Computed values

Q: What does r2SCAN+rVV10 give for the band of the rock of CH3 bonded to Si (mixed with the antisymmetric Si-C stretch of CH3 bonded to Si; the 3rd highest in wavenumber of 3 such; 2 modes per cell) at the reacting site before the step O-SiMe3* + MoO2Cl2 → O-MoO2Cl* + SiMe3Cl (earlier: SiMe3(NMe2) binds at O-H and loses NMe2 as HNMe2) on low-cristobalite SiO₂(101) (single-silanol coverage: 4.9 nm⁻²) (computational cell 1.6 nm² in area) (remark: such values missed their lab check in r2SCAN+rVV10; less sure, as it couples to atoms that were held)?
A: The harmonic frequency ω of the band's lowest-frequency mode is 665 1/cm and the ω_harm (highest mode of the band) is 694 1/cm.

Task: estimate the r2SCAN+rVV10 result for the band of the antisymmetric C-H stretch of CH3 bonded to N (the higher in wavenumber of 2 such; 3 modes per cell) at the reacting site after the step S-H* + Hf(NMe2)4 → S-Hf(NMe2)3* + HNMe2 on Ge(100)-2×1 saturated with one SH and one H per dimer (SH groups aligned on one side of the row) (computational cell 1.3 nm² in area) (remark: the product may have lower forms).
Answer: harmonic frequency ω of the band's lowest-frequency mode 3082 1/cm and ω_harm (highest mode of the band) 3086 1/cm

Task: estimate the r2SCAN+rVV10 result for the band of the antisymmetric deformation of CH3 bonded to O (mixed with the antisymmetric deformation of CH3 bonded to C; umbrella of CH3 bonded to O; 2 modes per cell) at the reacting site after the step Si-H* + Hf(MeCp)2Me(OMe) → Si-Hf(MeCp)2(OMe)* + CH4 on Si(100)-(2×1), with one H on each dimer atom (1.2 nm² cell) (remark: the product may have lower forms).
Answer: harmonic frequency ω of the band's lowest-frequency mode 1462 1/cm and ω_harm (highest mode of the band) 1476 1/cm